Computed values

ordered Ga₀.₄Al₀.₆N [I4/mmm, no. 139], shear strain of +2.4% between the [110] and [001] directions by PET-MAD-S 1.6 (machine-learned potential) -> average lattice thermal conductivity at 300 K 17.29 W m⁻¹ K⁻¹, lattice thermal conductivity perpendicular to the c axis at 300 K 19.18 W m⁻¹ K⁻¹, isotropic average of the lattice thermal conductivity tensor at 300 K in the absence of isotopic disorder 17.37 W m⁻¹ K⁻¹
ordered Mg₀.₆Cd₀.₄O [C2/m, no. 12] by PET-OMat-S (machine-learned potential) -> average lattice thermal conductivity at 300 K 3.984 W m⁻¹ K⁻¹, isotropic average of the lattice thermal conductivity tensor at 300 K in the absence of isotopic disorder 4.014 W m⁻¹ K⁻¹
AgAsSe [Pnma] by PBEsol (remark: doubtful) -> average lattice thermal conductivity at 300 K 1.025 W m⁻¹ K⁻¹, isotropic average of the lattice thermal conductivity tensor at 300 K in the absence of isotopic disorder 1.028 W m⁻¹ K⁻¹
BIn₂P₃ [I4̄m2, no. 119], -3% [001] uniaxial strain by PET-OMAD-S (machine-learned potential) -> average lattice thermal conductivity at 300 K 12.96 W m⁻¹ K⁻¹, lattice thermal conductivity perpendicular to the c axis at 300 K 14.99 W m⁻¹ K⁻¹, isotropic average of the lattice thermal conductivity tensor at 300 K in the absence of isotopic disorder 13.04 W m⁻¹ K⁻¹